First-principles data

Compound & Symmetry & Method & Remark & Result \\
\hline
Ni6O7 & P-1 & r²SCAN+U & the magnetic order is undecided & net magnetic moment μ 0.0 μB/atom \\
HgCu$_2$O$_3$ & C2/c, no. 15 & a test of r²SCAN's magnetic order (no splitting calculated) & - & mean AM spin splitting at the HSE06 level 0.000 eV \\
Sn$_3$SbAs & P2$_1$/m, no. 11 & r²SCAN+rVV10 & - & net magnetic moment μ 0.0 μB/atom \\
BiTl$_2$Li$_4$Sb & P6$_3$/mmc, no. 194 & r²SCAN+rVV10 & - & bulk modulus 32 GPa \\